Computed values

Task: estimate the DFT (PBEsol) result for rock salt cobalt monoxide (Fm-3m, cubic) (remark: not the ground state).
Answer: density of states within about 0.2 eV of the Fermi level 1.994 states/eV per atom, mean Fermi velocity 1.379 10⁵ m/s, spin polarisation near the Fermi level -68.92 % and largest spin moment on one atom 2.352 μB
When it is measured, the ordered moment is 3.8 μB (rock salt, for Co).

Task: estimate the DFT (PBEsol) result for PbSiBi2 (R3m, rhombohedral).
Answer: volume 33.7 Å³ per atom